Simulation summary

| Formula | Space group | System | Method | Remark | Ionization energy [eV] | experimental value |
|---|---|---|---|---|---|---|
| trigonal RaSb<sub>2</sub>O<sub>6</sub> (10-11) | P-31m | 11.0 Å thick film | rMS-RPBEl | - | 6.6 | - |
| Sb2Se3 | - | sheet | HSE | - | 5.4 | - |
| rhombohedral BiAs<sub>3</sub> (0001) | R-3m | 3.7 Å thick film | v2-sregTM | - | 5.3 | - |
| orthorhombic RbO<sub>4</sub>Br (100) | Pnma | 4.7 Å thick film | GGA-PBEsol | - | 7.5 | - |
| RbCuO2 | C2/c | (100) surface, 12.7 Å film | HSE | - | 5.7 | - |
| In2GeSTe2 | I4mm | (100) surface, 8.4 Å film | HSEsol | doubtful: this k-mesh is coarse for a metal | 4.6 | - |
| Gd2OS2 | P21/c | (110) surface, 10.6 Å film | GGA-PBEsol | - | 4.7 | - |
| tetragonal Hg<sub>5</sub>S<sub>2</sub>Te<sub>3</sub> (100) | I-4m2 | 8.9 Å thick film | HSEsol | doubtful: the cells may differ in a second way, such as a distortion that only some of them made, so their differences needn't come from the stated change | 5.5 | - |
| HgGaTeI | - | Zn substituting for Ga in a sheet, 1 in 9 | r²SCAN | doubtful | 5.4 | - |
| rhombohedral ZnSnSSe | R3m | 2D sheet, number of layers: 3 | rSCAN | doubtful | 5.1 | - |
| monoclinic BeP<sub>2</sub> (001) | P2<sub>1</sub>/c | 6.9 Å thick film | HSEsol | - | 5.6 | - |
| rock-salt NaCl (001) | - | 11.2 Å thick film | r²SCAN | - | 7.0 | NaCl (Fm-3m): ionisation energy = 9 eV |